Simulation summary

SnSiO4 (Pmn21), +1.5% biaxial strain in the (100) plane
functional: PBEsol
longest Sn–X distance (X = first-shell neighbor): 2.121 Å
out-of-plane strain ε⊥ for the (100) orientation: -0.960 %

monoclinic AuCu3Sn4 (P2/m), at 3 GPa
functional: PBE
longest Sn–X distance (X = first-shell neighbor): 2.832 Å
volume strain εV: -3.582 %

monoclinic Ag3Cu3Sn2 (Pm), +1.6% uniaxial strain along [001]
functional: PBEsol
longest Sn–X distance (X = first-shell neighbor): 3.074 Å
mean strain normal to the load axis: -0.607 %

monoclinic ordered SnS1.75Se0.25 (Pm), -3% uniaxial strain along [100]
functional: PBE+D3(BJ)
longest Sn–X distance (X = first-shell neighbor): 2.692 Å
mean strain normal to the load axis: 0.837 %